clean Si(100) surface with the p(2×2) buckled-dimer reconstruction, one impact of a neutral 25 eV C atom, normally incident, aimed 1.79 Å from a top-layer Si atom and 0.84 Å from one 1.4 Å deep, substrate temperature 0 K, depths relative to the highest substrate atom, negative above it by r2SCAN molecular dynamics (remark: one trajectory, not a mean) -> kinetic energy of the slab (at 18.4 fs) 2.06 eV, kinetic energy of the slab (at 19 fs) 3.49 eV, kinetic energy of the slab (at 39.3 fs) 11.10 eV, kinetic energy of the slab (at 71.4 fs) 12.93 eV, kinetic energy of the slab (at 163.8 fs) 7.47 eV, kinetic energy of the slab (at 286.3 fs) 7.77 eV